DFT results

1. MnCo2Al3 in P4/mmm, (110) surface, 4.0 Å film: HSE12s (remark: doubtful: it includes the strain energy of another functional's geometry) E_surf 1.1 J/m²
2. ordered In0.6Ga0.4As0.6Sb0.4 in Imm2, (010) surface plane, 8.7 Å thick: DFT (LDA) (remark: doubtful: it includes the strain energy of another functional's geometry) E_surf 0.6 J/m²
3. Hf2 Sc1 Zn9 in C2/m, (100) surface plane, 12.5 Å thick: hybrid DFT (HSE06) (remark: doubtful: it includes the strain energy of another functional's geometry) E_surf 1.5 J/m²
4. Ba1 Cu1 Sn1 in P4/nmm, (100) surface plane, 7.0 Å thick: DFT-PBEsol E_surf 0.7 J/m²
5. Cu1 K2 Nb1 Se4 in Fddd, (100) surface plane, 4.3 Å thick: DFT-PBEsol (remark: doubtful: a missing or small moment may come from starting with too little spin, or none) E_surf 1.0 J/m²
6. Ca1 Ge1 Sr1 in P4/nmm, (100) surface plane, 7.3 Å thick: PBEsol+D3(BJ) (remark: doubtful: it includes the strain energy of another functional's geometry) E_surf 0.9 J/m²
7. scandium(III) telluride (Sc2Te3) in P21/m, (010) surface plane, 10.1 Å thick: SevenNet-l3i5 (machine-learned potential) E_surf 0.5 J/m²
8. B2 Co1 Ir1 Sr1 in I-4m2, (100) surface plane, 5.6 Å thick: HSE12s (remark: doubtful: it includes the strain energy of another functional's geometry) E_surf 2.2 J/m²
9. Ge3 Ir2 Ti3 in P-62m, (10-10) surface plane, 18.3 Å thick: optB88-vdW (remark: doubtful: it includes the strain energy of another functional's geometry) E_surf 2.1 J/m²
10. cadmium diarsenide (CdAs2) in P41212, (100) surface plane, 8.4 Å thick: DFT-PBEsol E_surf 0.6 J/m²
11. M-gadolinium niobate, (010) surface plane, 16.5 Å thick: PET-OMat-S (machine-learned potential) E_surf 0.9 J/m²
12. Ta4AlSi in I422, (100) surface, 6.2 Å film: hybrid DFT (HSE06) (remark: doubtful: it includes the strain energy of another functional's geometry) E_surf 3.3 J/m²
13. As1 Ba2 Bi1 Cd1 in Cmc21, (110) surface plane, 13.7 Å thick: r²SCAN+D3(BJ)-ATM+SOC (remark: doubtful: it includes the strain energy of another functional's geometry) E_surf 0.7 J/m²
14. Nb4 Ta5 Zr1 in P4/mmm, (110) surface plane, 9.3 Å thick: PET-MAD-S 1.6 (machine-learned potential) E_surf 2.2 J/m²
15. Al5 Ti1 in C2/m, (100) surface plane, 11.7 Å thick: vdW-DF-cx (remark: doubtful: it includes the strain energy of another functional's geometry) E_surf 1.3 J/m²
16. PtNi8 in I4/mmm, (100) surface, 11.2 Å film: DFT (r2SCAN) E_surf 2.4 J/m²